First-principles data

## trigonal Ga5As3Te3 in P31m, #157
PBE results
magnetic moment per atom: 0.00 μ_B/atom

## Rh2MnPb in Fm-3m
r2SCAN results
magnetic moment per atom: 1.26 μ_B/atom
experiment: saturation moment per atom = 1.03 μB (L2_1)

## tetragonal NiPd3Zn in P4/nmm, #129
r2SCAN results
remark: the magnetic order is undecided
magnetic moment per atom: 0.00 μ_B/atom

## rhombohedral TiBe2Zn in R-3m, #166
PBEsol results
magnetic moment per atom: 0.15 μ_B/atom

## cubic RuMoF6 in Fm-3m, #225
r²SCAN+U results
magnetic moment per atom: 0.00 μ_B/atom

## trigonal CaLa4Te7 in P-3m1, #164
r²SCAN+rVV10 results
magnetic moment per atom: 0.00 μ_B/atom

## Mn2PN3 in P1
r²SCAN+rVV10 results
magnetic moment per atom: 0.00 μ_B/atom

## tetragonal Pd2ScO4 in I41/a, #88
r2SCAN results
magnetic moment per atom: 0.00 μ_B/atom

## monoclinic Ni(NH3)2Br2 in Cm, #8
r²SCAN+rVV10 results
magnetic moment per atom: 0.00 μ_B/atom

## Li8Fe3N6 in Ibam
r2SCAN results
magnetic moment per atom: 0.06 μ_B/atom

## rhombohedral BaMnF6 in R-3m, #166
PBE results
magnetic moment per atom: 0.00 μ_B/atom

## orthorhombic rubidium tetrafluoroborate (RbBF4) in Pnma, #62
r2SCAN results
magnetic moment per atom: 0.00 μ_B/atom

## rhombohedral Cs6K6As2Te3 in R-3m, #166
PBE results
magnetic moment per atom: 0.00 μ_B/atom

## hexagonal CuB9N9I in P-6, #174
r2SCAN results
magnetic moment per atom: 0.00 μ_B/atom

## LaRuP in P63/mmc
PBEsol results
magnetic moment per atom: 0.00 μ_B/atom

## rhombohedral LiCdF3 in R3c, #161
r²SCAN+D4 results
magnetic moment per atom: 0.00 μ_B/atom